r²SCAN on HSE06 geometries run on zinc-blende GaP, Zn_Ga–O_P, charge -1, spin 1/2, about Cs symmetry, nucleus: P with 4 Ga at 2.36 to 2.37 Å, 6.0 Å from the atom with the most spin, mean of 2 alike (remark: this charge is never the stable one; the isotropic part lacks core polarization) finished: ³¹P Fermi contact hyperfine constant = 74.0 MHz, axial hyperfine parameter b of phosphorus-31 (with A∥ = a + 2b) = 5.32 MHz
PBEsol on HSE06 geometries run on zinc-blende InP [F-43m], vacancy of In next to interstitial H, charge -1, spin 1/2, about Cs symmetry, nucleus: P with 3 In at 2.51 to 2.53 Å, 4.04 Å from the atom with the most spin, mean of 2 alike (remark: the isotropic part lacks core polarization; in a test radical the isotropic part was over 25% off the all-electron value) finished: ³¹P Fermi contact hyperfine constant = 60.8 MHz, axial hyperfine parameter b of phosphorus-31 (with A∥ = a + 2b) = 11.4 MHz